Simulation summary

formula & space group & system & theory & remark & result \\
\hline
TiI₄* on H-precovered Al-terminated γ-TiAl(110) (8.8 H per nm²) & - & 1.37 nm² surface supercell & rev-vdW-DF2 & this method missed its lab check on clean surfaces; it binds differently on the clean surface & change in adsorption energy from the clean surface (positive if weaker) -1.63 eV \\
shorted Hf₀.₅Zr₀.₅O₂ FeCAP (Pca21 phase, (001) orientation) with TaN(110) on both sides & - & film thickness 8 cation planes, ordered cation arrangement, misfit strain taken up by rock-salt TaN, sharp interfaces, no domain walls, P measured from cubic fluorite & PBEsol on r2SCAN+rVV10 geometries & not checked against measurements & out-of-plane electric field in the film (negative if it opposes the polarization) -4.1 MV/cm \\
zinc-blende GaP & F-43m & Pt on Ga's site, charge -2, spin 1/2, about Cs symmetry, nucleus: P with 4 Ga at 2.35 to 2.38 Å, 5.88 Å from the atom with the most spin & DD-PBE0 on HSE06 geometries & the isotropic part lacks core polarization & isotropic ³¹P hyperfine coupling a 38.0 MHz; axial ³¹P hyperfine coupling b (A∥ = a + 2b) 4.16 MHz \\
an intermediate of the gas-phase ligand exchange WOF4 + In(CH3)3 → WO(CH3)F3 + In(CH3)2F & - & singlet, with both the old and the new bonds & PW6B95-D3(BJ)//ωB97X-D3(BJ) & not checked against measurements & enthalpy at 298 K relative to the separated reactants -35.8 kJ/mol \\
monoclinic ZrO2 & P21/c & In on Zr's site, charge +1, spin 1, about C1 symmetry, nucleus: O with 3 Zr at 2.05 to 2.18 Å, 2.7 Å from the atom with the most spin & DFT-HSE06 & a lower, rearranged state exists & principal ¹⁷O hyperfine value (smallest in size) 0.02 MHz; principal ¹⁷O hyperfine value (middle in size) 0.26 MHz; principal ¹⁷O hyperfine value (largest in size) -18.1 MHz; core-polarization part of the isotropic ¹⁷O hyperfine coupling 5.13 MHz \\
fluorine-containing Σ = 3 (112)[11̄0] symmetrical tilt boundary in face-centred cubic Ir & - & substitutional (Ir replaced), solute loading 5.52 atoms per nm² & LAK + Landauer transport & the same calculation in r2SCAN missed its lab check on pure metals' clean boundaries; may not be converged & specific resistance added to the clean boundary's 0.241 fΩ m²; specific resistance 0.845 fΩ m²; mean electron reflection probability 62.4 %; Landauer conductance per area 0.7394 ×10¹⁵ S/m² \\
CoCl₂(101̄4) with an extra CoCl₂ formula unit & - & reaction Co(acac)* + Cl* + Hacac(g) → Co(acac)2* + HCl(g) at the added Co atom (originally bonded to 4 Cl), surface unit cell of 1.49 nm² & RPBE//r2SCAN+rVV10 & not checked against measurements; its electronic state is in doubt & reaction energy of the ligand's uptake 0.93 eV \\
Pd monomer at a step with a close-packed edge row on Pd(100) & - & - & DFT-PBEsol & - & distance to the nearest Pd atom (at the step's foot) 2.59 Å; Bader charge (at the step's foot) 0.00 e; magnitude of its Hirshfeld spin moment (at the step's foot) 0.00 μB \\